Simulation summary

Formula; Case; Theory; Remark; avg. cation Bader charge, cation layer no. 1 from higher-vacuum-level surface [e]; avg. cation Bader charge, cation layer no. 2 from higher-vacuum-level surface [e]; avg. cation Bader charge, cation layer no. 3 from higher-vacuum-level surface [e]; avg. cation Bader charge, cation layer no. 4 from higher-vacuum-level surface [e]; avg. cation Bader charge, cation layer no. 5 from higher-vacuum-level surface [e]; avg. cation Bader charge, cation layer no. 6 from higher-vacuum-level surface [e]
freestanding ZrO₂ membrane with (112) faces and 8 cation layers, derived from the tetragonal P42/nmc polymorph; indexed on a 3.6 × 3.6 × 5.2 Å cell, with 1 HCl taken up on each face per 37 Å² cell; r2SCAN+rVV10; "not checked against measurements; it may have no barrier to the lower form; sensitive to the arrangement of H; only metastable"; 2.63; 2.66; 2.69; 2.68; 2.68; 2.69